[PBEsol] Cd4HgSSe4 [#160], biaxial ε∥ = +1.6%, (0001) plane (remark: doubtful: the gap is so narrow that the bands may be crossed or inverted): calculated energy gap = 0.04 eV